Calculated properties

Within MACE-MPA-0 (machine-learned potential), B1 InN (lattice parameters set to ScN values) is found to have an isotropic aggregate VP of 7.382 km/s, a polycrystalline transverse sound velocity of 3.870 km/s and a Debye temperature from elastic constants of 570.6 K. Experimentally, unstrained InN (P63mc) has a Debye temperature of 660 K (calorimetric, fit over narrow temperature range, heat capacity Debye fit).